Simulation summary

Q: What does PBE0-D3(BJ)//ωB97X-D3(BJ) give for the process e⁻ + AlCl(OH2) → AlCl⁻ + H2O (DEA, gas phase) (remark: not checked against measurements)?
A: The thermodynamic threshold energy at 0 K is 0.06 eV.

Task: estimate the B2GP-PLYP-D3(BJ)//ωB97X-D3(BJ) result for the gas-phase dissociative electron attachment e⁻ + SnEt3 → SnEt2⁻ + C2H5 (remark: not checked against measurements).
Answer: thermodynamic threshold energy at 0 K 0.67 eV

Task: estimate the r2SCAN-D4//ωB97X-D3(BJ) result for the gas-phase ion-pair formation e⁻ + Ru(allyl) → Ru⁺ + allyl⁻ + e⁻ (remark: not checked against measurements; an atom's spin-orbit lowering may be too small).
Answer: thermodynamic threshold energy at 0 K 9.83 eV

Q: What does r2SCAN-D4//ωB97X-D3(BJ) give for the dissociative attachment of a free electron to GaHBr (gas phase, products GaH⁻ and Br) (remark: not checked against measurements)?
A: The thermodynamic threshold energy at 0 K is 2.36 eV.

Q: What does PBE0-D3(BJ)//ωB97X-D3(BJ) give for the gas-phase dissociative electron attachment e⁻ + MoSF2 → MoSF⁻ + F (remark: not checked against measurements; a ground state's spin is unsure)?
A: The thermodynamic threshold energy at 0 K is 3.50 eV.

Task: estimate the B2GP-PLYP-D3(BJ)//ωB97X-D3(BJ) result for the dissociative attachment of a free electron to ZnCl(NH2) (gas phase, products Zn(NH2)⁻ and Cl) (remark: not checked against measurements).
Answer: thermodynamic threshold energy at 0 K 3.36 eV

Q: What does ωB97M-V//ωB97X-D3(BJ) give for the gas-phase dissociative ionization e⁻ + C5F12 → CF3CF2CFCF2CF3⁺ (rearranged) + F + 2 e⁻ (parent molecule: perfluoropentane)?
A: The thermodynamic threshold energy at 0 K is 14.08 eV.

Q: What does PBE0-D3(BJ)//ωB97X-D3(BJ) give for the gas-phase dissociative electron attachment e⁻ + ZnEt2(SMe2) → ZnEt(SMe2) + C2H5⁻ (remark: not checked against measurements)?
A: The thermodynamic threshold energy at 0 K is 3.11 eV.

Task: estimate the ωB97M-V//ωB97X-D3(BJ) result for the gas-phase dissociative ionization e⁻ + RhCp(CO) → RhCp + CO⁺ + 2 e⁻ (remark: not checked against measurements; a ground state's spin is unsure).
Answer: thermodynamic threshold energy at 0 K 15.91 eV

Q: What does B2GP-PLYP-D3(BJ)//ωB97X-D3(BJ) give for the gas-phase dissociative electron attachment e⁻ + ZnEt2(OMe2) → ZnEt(OMe2)⁻ (as loosely held pieces) + C2H5 (remark: not checked against measurements)?
A: The thermodynamic threshold energy at 0 K is 2.13 eV.

Q: What does B2GP-PLYP-D3(BJ)//ωB97X-D3(BJ) give for the electron-induced dipolar dissociation of gaseous MoF4Cl into Cl⁻ and MoF4⁺ (remark: not checked against measurements)?
A: The thermodynamic threshold energy at 0 K is 8.63 eV.

Task: estimate the r2SCAN-D4//ωB97X-D3(BJ) result for dissociative electron attachment to gas-phase POCl2 yielding O⁻ and PCl2 (remark: not checked against measurements).
Answer: thermodynamic threshold energy at 0 K 3.52 eV